| Formula | System | Theory | Remark | Hf 4f7/2 core-level binding energy (CLBE, from the surface's pre-adsorption vacuum level, aligned to one measured peak) [eV] |
|---|---|---|---|---|
| hydroxylated monoclinic HfO2(-111), with 2.3 terminal OH and 2.3 bridging OH per nm² | surface Hf atom (bonded to 6 O, and to Cl of the adsorbate; 1.5 Å below the adsorbate-free surface's top heavy atom; one of 2 alike) beside reacted WCl6 (split into Cl5W (on Hf and O) and Cl (on Hf)), coverage 0.76 per nm² | r²SCAN ΔSCF on r²SCAN+rVV10 geometries | its lab check passed, but had no case like this; its calibration, in a metal, may not carry over; other products may be lower; less sure for a transition metal in a compound | 21.39 |